Computed values

Calculations on thermal ALD of Ir on Ir(111) from Ir(hfac)(CO)2, then AlH3(N(CH3)3) (doses: 10 Pa for 2 s then 100 Pa for 10 s, with 5 s purges, hfac: hexafluoroacetylacetonate) with a mean-field microkinetic model on RPBE//rev-vdW-DF2 (worse than guessing on published processes) (remark: this model missed its lab check; the model has no sink for the precursor's carbon, so any that stays limits growth; the cycles deposit an excess of the co-reactant's metal, with solid IrAl favoured; the co-reactant alone keeps depositing its own metal) yield a net Ir deposition per ALD cycle at 200 °C of 0.00 atoms/nm², a net Ir deposition per ALD cycle at 300 °C of 0.00 atoms/nm² and a net Ir deposition per ALD cycle at 400 °C of 0.00 atoms/nm². With r2SCAN, we obtain for a Be dopant on a Si site neighboring a P dopant on a C site (Be(Si)–P(C)) in 4H-SiC (4H, +1 charge state, an Si site coordinated by 4 C (1.89–1.90 Å) and an C site coordinated by 4 Si (1.89 Å)) (remark: such values missed their lab check; the ground state's spin is unsure; the frozen core may make Si's shifts 10 to 20% too large) a mean initial-state Si 2p binding energy shift of 3 atoms at 2.8 Å from the defect centre, relative to the pristine crystal of 0.41 eV, a Si 2p XPS binding energy shift from the pristine host (initial-state approximation, one atom 3.0 Å away from the defect center) of 0.37 eV, a mean initial-state Si 2p binding energy shift of 2 atoms at 3.1 Å from the defect centre, relative to the pristine crystal of 0.17 eV, a Si 2p binding energy shift from the defect-free crystal in the initial-state approximation, for one atom 3.4 Å from the defect centre (lower value of 2 site types at this distance) of 0.13 eV, a Si 2p BE shift vs. defect-free bulk in the initial-state approximation (single atom 3.4 Å from the defect centre, higher-valued of 2 environments at this distance) of 0.20 eV and a Si 2p binding energy shift from the defect-free crystal in the initial-state approximation, for one atom 3.6 Å from the defect centre (lower value of 2 site types at this distance) of 0.30 eV. With RPBE//rev-vdW-DF2, we obtain for NiCl adsorbed on Ni/Si-terminated NiSi(111) precovered with 2.6 H per nm² (1.16 nm² cell) (remark: the same calculation in rev-vdW-DF2 missed its lab check on clean surfaces; the layer rearranges into a higher form than its reference, and a lower one may exist) an energy of formation from Ni(s), HCl(g) and H2(g) of -1.24 eV and a shift in adsorption energy vs. the clean surface (positive if weaker) of 0.37 eV. Calculations on germanium-doped anatase TiO2 (I41/amd), 3.12% Ti-site substitution, 9.1×10²⁰ cm⁻³ (neutral dopants in a periodic supercell, undoped r2SCAN lattice parameters, without SOC) with LAK on r2SCAN geometries (remark: not checked against measurements) yield a doping-induced shift of the lowest sublevel of the split valence band edge of -0.070 eV, a spectral weight carried by the lowest component of the split valence band maximum of 14 %, a ΔE on doping of the 2nd-lowest split VBM level of 0.019 eV and a SW of the 2nd-lowest VBM sublevel of 85 %. Calculations on interstitial hydrogen close to the interface between Al2SiO5 and GaN(0001) (2.3 Angstrom into the amorphous Al2SiO5 layer from interface 2, the N-face (000-1) GaN/Al2SiO5 interface, +1 state bonded to 2 O, -1 state bonded to 1 Al, Fermi level at the top of the GaN valence band, against H2 molecules) with HISS (remark: one site in one model; not checked against measurements) yield a formation energy of the +1 charge state of -2.57 eV and a formation energy of the -1 charge state of 3.56 eV. Calculations on a W atom (in C6O6W; bonded to 6 C) of reacted W(CO)6 (turned into C6H2NO6W (with NH2 from the slab, on Hf)) on aminated m-HfO2(001) surface with bridging NH2 and bridging OH coverages of 3.8 and 3.8 nm⁻², respectively (coverage 0.95 × 10¹⁴ cm⁻²) with PBEsol ΔSCF on r2SCAN+rVV10 geometries (remark: its lab check passed, but had no case like this; the surface is metastable, as it has a lower form; its calibration, in a metal, may not carry over; other products may be lower; less sure for a transition metal in a compound) yield a W 4f7/2 binding energy (referenced to the vacuum level of the adsorbate-free surface, calibrated to one measured line) of 35.77 eV. Calculations on the recoil ejection of AlCl from the surface of chlorinated α-Al2O3(0001), with 5.1 terminal Cl and 5.1 bridging OH per nm² (kick along the outward normal to the group fragment of 1 Al and 1 Cl as a whole, which has 3 Al-O bonds to the surface and whose Al lies 2.09 Å below the highest atom, 1.37 nm² cell at 0 K, one trajectory after a recoil of 20.64 eV) with r2SCAN molecular dynamics yield a rise of the fragment of 1 Al and 1 Cl (at 65.26 fs) of 3.54 Å. Calculations on polar orthorhombic (Pca21) ZrO2 with Nd on 6.25% of the cation sites and compensating vacancies on 1.56% of the O sites ((001) film at 0% biaxial strain, one quasi-random Zr30Nd2O63 cell, single domain, axis 1 the long one and 3 along the polarization as counted from fluorite) with PBEsol (remark: not checked against measurements) yield an elastic stiffness coefficient c44 (Voigt notation) of 76 GPa, an elastic stiffness coefficient c55 (Voigt notation) of 72 GPa and an elastic stiffness coefficient c66 (Voigt notation) of 103 GPa. Calculations on one He atom in Hf2Si2O5N2 glass (site of lowest insertion energy in one supercell, nearest atom of the unperturbed glass 2.55 Å from its center, tightest contact He–O 2.59 Å) with PBE0-D3(BJ) on r2SCAN+rVV10 geometries (remark: not checked against measurements; a learned potential made the glass; a structure isn't fully relaxed) yield a gas insertion energy E_ins (w.r.t. the free gas, negative for binding) of 0.08 eV. Calculations on the reaction S-S + H2O → S-OH + H-S of one molecule with one S-S bond in GeS2 glass (for the bond that gave the lowest TS in the search) with PBE0-D3(BJ) on r2SCAN+rVV10 geometries (remark: barely checked against measurements; a learned potential made the glass; probably about 0.2 eV too low, to judge by coupled cluster on molecules) yield an E_act with respect to the molecule's most favorable state next to the bond of 2.28 eV. With transition-state theory on r2SCAN+rVV10, we obtain for one Ni adatom at the triangular-microfaceted B step of the Cu(111) surface (remark: this method missed its lab check on barriers; the prefactor is assumed, and may be tenfold off) a kex,down per path (T = 25 °C) of 6.3e+09 s⁻¹, a kex,down per path (T = 100 °C) of 2e+10 s⁻¹ and a kex,down per path (T = 250 °C) of 7.7e+10 s⁻¹. With HSE06, we obtain for Re on Si's site in beta-Si3N4 (space group P63/m) (charge +2, spin 1/2, about Cs symmetry, nucleus: Re with 4 N at 1.84 to 1.87 Å, part of the defect and with the most spin) (remark: transition-metal guests' couplings missed their lab check; the orbital term is left out, and may be large) an anisotropic ¹⁸⁷Re hyperfine constant b (A∥ = a + 2b) of 196 MHz. With PBEsol + harmonic transition-state theory on rescaled r2SCAN geometries and vibrations, we obtain for F migration by the interstitial mechanism in V (space group Im-3m) (under 1 bar each of HF and H2, as if the solution stayed dilute and no compound formed) (remark: not checked against measurements; run without spin, though r2SCAN would give the crystal moments) a log₁₀ of the permeability Φ (atoms m⁻¹ s⁻¹) at 100 °C of -1.1, a log₁₀ of the permeability Φ (atoms m⁻¹ s⁻¹) at 400 °C of 7.2 and a log₁₀ of the permeability Φ (atoms m⁻¹ s⁻¹) at 800 °C of 11.1. With HSE06 ΔSCF on r2SCAN geometries, we obtain for a La dopant on a Ca site neighboring a F self-interstitial (La(Ca)–F(i)) in CaF2 (calcium fluoride) (space group Fm-3m, No. 225) (charge 0, atom: Ca with 9 F at 2.34 to 2.67 Å, 2.7 Å from the defect) (remark: such values missed their lab check, which had only other elements) a ΔEB(Ca 2p) relative to the perfect crystal of 0.15 eV. Calculations on gaseous TaCl2(NMe2) (name: dichloro(dimethylamido)tantalum) with G0W0@ωB97X-D3(BJ)//ωB97X-D3(BJ) (remark: not checked against measurements; a ground state's spin is unsure; spin-contaminated) yield a binding energy of occupied level 13, counted from the highest, with levels of like energy grouped of 16.8 eV, a binding energy of occupied level 14, counted from the highest, with levels of like energy grouped of 20.9 eV, a binding energy of occupied level 15, counted from the highest, with levels of like energy grouped of 23.8 eV, a binding energy of occupied level 16, counted from the highest, with levels of like energy grouped of 24.6 eV and a binding energy of occupied level 17, counted from the highest, with levels of like energy grouped of 28.2 eV. Calculations on a V_O + NH complex near the a-SiO2/a-InGaZnO4 interface (0.7 Å from interface 2 on the amorphous InGaZnO4 side) with TASK (remark: one site in one model; a metastable level in HSE06; the glass itself may hold the carrier; the passivant doesn't stay bonded at the defect; the same calculation in HSE06 missed its lab check) yield an E(+2/+1) − EV, with EV of amorphous InGaZnO4 of 0.51 eV.